[LDA] Au3CuSn4 (space group P2/m) (remark: doubtful: it includes the strain energy of another functional's geometry): energy of formation = -0.17 eV/atom
[GGA-PBEsol] orthorhombic ordered Si0.5Ge0.5 (space group Imm2), fixed SiSn cell: mean distance to the nearest neighbour = 2.582 Å, mean distance from the Ge site to its 4 nearest neighbours = 2.601 Å
[GGA-PBEsol] orthorhombic ordered PtGe0.5Si0.5 (space group Pmc21): density of states within about 0.2 eV of the Fermi level = 0.247 states/eV per atom
[GGA-PBEsol] Sn3S2Se4, nanosheet: lattice constant a = 3.748 Å, lattice constant b = 19.45 Å, mean distance to the nearest neighbour = 2.635 Å, height between the outermost atoms = 3.237 Å, shortest distance from Se to its first shell of neighbours = 2.684 Å, longest distance from Se to its first shell of neighbours = 2.713 Å
[GFN1-xTB (tight binding)] orthorhombic Pb4SSeTe2 (space group Pmm2): volume = 27.3 Å³/atom
[GGA-PBE] tetragonal PbSrTi2O6 (space group P4mm), +3% [110] uniaxial strain, lateral dimensions fixed: mean distance to the nearest neighbour = 2.052 Å, shortest distance from Ti to its first shell of neighbours = 1.795 Å, longest distance from Ti to its first shell of neighbours = 2.009 Å
[GGA-PBEsol] B6O (space group R-3m), -4.5% uniaxial strain along [0001], other dimensions held: mean electron mass = 0.34 m_e
[HSE] tetragonal ordered InP0.5As0.5 (space group P-4m2), [001] axis strained uniaxially by +2%: calculated smallest direct gap = 0.623 eV
[GGA-PBEsol] tetragonal PbTiO3 (space group P4mm), +1.6% uniaxial strain along [110] (remark: doubtful): mean electron mass = 0.78 m_e
[HSE06@PBE] monoclinic In4TeSeS2 (space group Pm), (001) in-plane biaxial strain of -1.5%: calculated smallest direct gap = 1.814 eV
[WC] rhombohedral TlGa3AlN5 (space group R3m) (remark: doubtful: it includes the strain energy of another functional's geometry): energy of formation = -0.38 eV/atom
[r²SCAN] orthorhombic Cd2SnO4 (space group Imma), fixed Zn2SnO4 cell: mean electron mass = 0.25 m_e; vs experiment: Cd2SnO4 (phase not stated): electron mass = 0.25 m_e (film, degenerate n-type, highest value among samples, infrared plasma reflectivity)